DFT results

- monolayer MoSi2N4 on Ir(111): r2SCAN+rVV10 with HSE06 band edges (remark: this method failed a lab check: a barrier's change between two contacts, against spectra) electron barrier 1.19 eV, hole barrier 1.19 eV
- Fm$\bar{3}$m Au(110) on I4/mmm Pr$_{2}$O$_{2}$Te(103): r2SCAN+rVV10 with HSE06 band edges (remark: this method failed a lab check: a barrier's change between two metals on one substrate; 4f levels left out) electron barrier 1.07 eV, hole barrier 1.18 eV
- Fm$\bar{3}$m Ag(110) on F$\bar{4}$3m InP(110): r2SCAN+rVV10 with HSE06 band edges (remark: this method failed a lab check: a barrier's change between two metals on one substrate) electron barrier 0.540 eV, hole barrier 0.842 eV; vs expt.: Ag on InP: Schottky barrier for electrons 0.54 eV (298 K, vacuum-cleaved surface, capacitance intercept), Schottky barrier for holes 0.78 eV ((100) face, 300 K, p-type, chemically etched surface, photoresponse)
- Cu on Ga2AsP(001): r2SCAN with HSE06 band edges (remark: this method failed a lab check: a barrier's change between two contacts on one III–V crystal; this method failed a lab check: a barrier's change between two nitrides or other such compounds on Si or Ge) electron barrier 1.11 eV, hole barrier 0.695 eV